1. Co(CH$_{3}$N(CH$_{3}$)CH$_{2}$CHN(CH$_{3}$)CH$_{3}$) adspecies on (110)-oriented CoAl ending in a mixed Al/Co layer: rev-vdW-DF2 shortest bond from adsorbate Co to surface Co 2.20 Å, shortest Co–Al bond length between adsorbate and surface 2.54 Å, shortest N–Al bond length between adsorbate and surface 2.40 Å, length of the Co–N bond in the adsorbed state 1.97 Å, maximum C–N bond distance in the adsorbate 1.48 Å, length of the Co–C bond in the adsorbed state 1.92 Å
2. Co(CH$_{3}$)Cl adsorbed on the Co(0001) surface: rev-vdW-DF2 shortest bond from adsorbate Co to surface Co 2.23 Å, shortest C–Co bond length between adsorbate and surface 2.21 Å, shortest Cl–Co bond length between adsorbate and surface 2.33 Å, length of the Co–C bond in the adsorbed state 1.95 Å, maximum C–H bond distance in the adsorbate 1.14 Å, length of the Co–Cl bond in the adsorbed state 2.20 Å
3. Co(CO)$_{4}$(ads) on (Co,Si)-terminated CoSi(100) with preadsorbed Co (20.5 nm⁻²), 1.17 nm² surface supercell: rev-vdW-DF2 (remark: an adsorbed state may be short-lived; it may split as it lands) shortest bond from adsorbate Co to surface Co 2.41 Å, shortest C–Co bond length between adsorbate and surface 1.83 Å, shortest O–Co bond length between adsorbate and surface 1.95 Å, maximum Co–C bond distance in the adsorbate 1.98 Å, maximum C–O bond distance in the adsorbate 1.30 Å